1. NiGeO3 in R3c: r2SCAN+U thermal-conductivity-weighted median phonon mean free path Λ50 at 300 K (Boltzmann transport, r2SCAN with Hubbard U) 59.0 nm, relative weight of four-phonon processes in the scattering of heat-conducting phonons at 300 K (r2SCAN+U Boltzmann transport) 3.0 %
2. orthorhombic Ni₃As₂O₈: r2SCAN+U thermal-conductivity-weighted median phonon mean free path Λ50 at 300 K (Boltzmann transport, r2SCAN with Hubbard U) 80.1 nm, relative weight of four-phonon processes in the scattering of heat-conducting phonons at 300 K (r2SCAN+U Boltzmann transport) 2.8 %, r2SCAN+U lattice thermal conductivity at 300 K for a grain size of 50 nm, normalized to the bulk value 42 %
3. juangodoyite Na2Cu(CO3)2 in P21/c: r2SCAN+U thermal-conductivity-weighted median phonon mean free path Λ50 at 300 K (Boltzmann transport, r2SCAN with Hubbard U) 13.2 nm, relative weight of four-phonon processes in the scattering of heat-conducting phonons at 300 K (r2SCAN+U Boltzmann transport) 22.0 %, r2SCAN+U lattice thermal conductivity at 300 K for a grain size of 50 nm, normalized to the bulk value 78.5 %
4. rhombohedral NiCsAsO₄ in R3̄, #148: r2SCAN+U thermal-conductivity-weighted median phonon mean free path Λ50 at 300 K (Boltzmann transport, r2SCAN with Hubbard U) 49.2 nm, relative weight of four-phonon processes in the scattering of heat-conducting phonons at 300 K (r2SCAN+U Boltzmann transport) 4.8 %
5. monoclinic PtCu₂Y₂Sr₂BaO₁₀ in Cm, #8: r2SCAN+U thermal-conductivity-weighted median phonon mean free path Λ50 at 300 K (Boltzmann transport, r2SCAN with Hubbard U) 11.8 nm, relative weight of four-phonon processes in the scattering of heat-conducting phonons at 300 K (r2SCAN+U Boltzmann transport) 14.7 %
6. Na2Ti3Cl8 in R-3m: r2SCAN+U thermal-conductivity-weighted median phonon mean free path Λ50 at 300 K (Boltzmann transport, r2SCAN with Hubbard U) 13.8 nm, relative weight of four-phonon processes in the scattering of heat-conducting phonons at 300 K (r2SCAN+U Boltzmann transport) 9.9 %
7. NiSnF4 in P-1: r2SCAN+U thermal-conductivity-weighted median phonon mean free path Λ50 at 300 K (Boltzmann transport, r2SCAN with Hubbard U) 2.8 nm, relative weight of four-phonon processes in the scattering of heat-conducting phonons at 300 K (r2SCAN+U Boltzmann transport) 23.0 %
8. LiNiRhF6 in P42nm: r2SCAN+U thermal-conductivity-weighted median phonon mean free path Λ50 at 300 K (Boltzmann transport, r2SCAN with Hubbard U) 30.7 nm, relative weight of four-phonon processes in the scattering of heat-conducting phonons at 300 K (r2SCAN+U Boltzmann transport) 9.8 %
9. monoclinic InMnTeO₆ in Pc, #7: r2SCAN+U thermal-conductivity-weighted median phonon mean free path Λ50 at 300 K (Boltzmann transport, r2SCAN with Hubbard U) 46.3 nm, relative weight of four-phonon processes in the scattering of heat-conducting phonons at 300 K (r2SCAN+U Boltzmann transport) 3.8 %
10. spiroffite-type Co₂Te₃O₈: r2SCAN+U thermal-conductivity-weighted median phonon mean free path Λ50 at 300 K (Boltzmann transport, r2SCAN with Hubbard U) 24.5 nm, relative weight of four-phonon processes in the scattering of heat-conducting phonons at 300 K (r2SCAN+U Boltzmann transport) 9.2 %
11. Sr2FePdO6 in R-3: r2SCAN+U thermal-conductivity-weighted median phonon mean free path Λ50 at 300 K (Boltzmann transport, r2SCAN with Hubbard U) 1.7 nm, relative weight of four-phonon processes in the scattering of heat-conducting phonons at 300 K (r2SCAN+U Boltzmann transport) 22.0 %
12. rhombohedral SnNiO₃ in R3̄, #148: r2SCAN+U thermal-conductivity-weighted median phonon mean free path Λ50 at 300 K (Boltzmann transport, r2SCAN with Hubbard U) 108.3 nm, relative weight of four-phonon processes in the scattering of heat-conducting phonons at 300 K (r2SCAN+U Boltzmann transport) 3.4 %, increase in κL for isotopically pure versus natural material at 300 K in r2SCAN+U 2.1 %
13. triclinic MnMg₂AsO₆ in P1, #1: r2SCAN+U thermal-conductivity-weighted median phonon mean free path Λ50 at 300 K (Boltzmann transport, r2SCAN with Hubbard U) 46.0 nm, relative weight of four-phonon processes in the scattering of heat-conducting phonons at 300 K (r2SCAN+U Boltzmann transport) 3.0 %
14. rhombohedral MnMgBi₂O₆ in R3, #146: r2SCAN+U thermal-conductivity-weighted median phonon mean free path Λ50 at 300 K (Boltzmann transport, r2SCAN with Hubbard U) 58.2 nm, relative weight of four-phonon processes in the scattering of heat-conducting phonons at 300 K (r2SCAN+U Boltzmann transport) 12.2 %, r2SCAN+U lattice thermal conductivity at 300 K for a grain size of 50 nm, normalized to the bulk value 54.3 %
15. monoclinic Mn₃Ca₂O₈ in C2/m, #12: r2SCAN+U thermal-conductivity-weighted median phonon mean free path Λ50 at 300 K (Boltzmann transport, r2SCAN with Hubbard U) 65.6 nm, relative weight of four-phonon processes in the scattering of heat-conducting phonons at 300 K (r2SCAN+U Boltzmann transport) 2.6 %
16. monoclinic Co₃NiAgO₈ in C2/m, #12: r2SCAN+U thermal-conductivity-weighted median phonon mean free path Λ50 at 300 K (Boltzmann transport, r2SCAN with Hubbard U) 29.7 nm, relative weight of four-phonon processes in the scattering of heat-conducting phonons at 300 K (r2SCAN+U Boltzmann transport) 7.5 %